[SevenNet-l3i5 (machine-learned potential)] hexagonal RhPtCu₆ in P-6m2, hexagonal: formation energy = -0.1 eV atom⁻¹
[DFT-LDA] orthorhombic HfV₂O₆ in C222, orthorhombic, in the ferromagnetic phase (remark: doubtful: it includes the strain energy of another functional's geometry): formation energy = -2.8 eV atom⁻¹
[rigid-ion Morse (force field)] MgZnO2 in R-3m: bulk modulus K = 179 GPa
[rev-vdW-DF2] trigonal ordered WSe₀.₅Te₁.₅ in P3m1, trigonal, -0.8% equibiaxial strain in (0001): cell volume per atom = 24 Å³ per atom